ωB97M-V//r2SCAN+rVV10 with a CCSD(T) cluster correction predicts that the etch step (*Si)2(*SiH)Si(OH) + HF(g) + H2O(g) → (*Si)2(*SiH)SiF + H2O(g) + H2O(g) (HF replacing OH, with H2O as the proton's relay) on Si(100)-(2×1) with one OH and one H on each dimer, all OH on the same side of the dimer row (1.18 nm^2 surface supercell) (remark: r2SCAN+rVV10 missed its lab check on barriers; a higher saddle may lie on the way) has an activation energy Ea, referenced to the adsorbed state of 0.91 eV, an apparent activation barrier relative to the separated reactants of -0.43 eV, a reverse activation barrier relative to the adsorbed products of 0.64 eV and an overall activation barrier including product desorption (maximum energy increase from any state to a subsequent one) of 1.03 eV.
r2SCAN+rVV10 gives the reaction H* + H* → H2(g) (recombinative desorption) at neighbouring atoms of two dimers in one row (Si-H and Si-H) on otherwise clean Si(001)-2×1 with one P atom as the first atom's dimer partner (periodic surface cell, 2.36 nm²) (remark: this method missed its lab check on barriers; a bare dimer is flat rather than buckled in some state) an E_act of 2.26 eV and an Ea,rev (from adsorbed products) of 0.12 eV.
HSE06-D3(BJ)//r2SCAN+rVV10 predicts that the reaction O-H* + GaEt3 → O-GaEt2* + C2H6 (first ligand exchange) on hydroxylated rutile SnO₂(110) at terminal and bridging OH coverages of 4.7 and 4.7 per nm² (periodic surface cell, 1.29 nm²) (remark: r2SCAN+rVV10 missed its lab check on barriers; other bonds change too; sensitive to the slab's thickness) has an Ea (relative to the adsorbed state) of 0.47 eV, a relative energy of the transition state (zero = separated reactants) of -0.61 eV, an Ea,rev (from adsorbed products) of 1.86 eV and an effective energy barrier including the desorption step (largest climb from any state to any later state) of 0.47 eV.
rev-vdW-DF2//r2SCAN+rVV10 gives the reaction HBpin → B(pin)* + H* (HBpin = pinacolborane) on clean molybdenum (110) surface (simulation cell cross-section 1.12 nm²) (remark: r2SCAN+rVV10 missed its lab check on barriers) an activation energy Ea referenced to the adsorbed state of 0.08 eV and a ΔETS (vs. separated reactants) of -1.72 eV.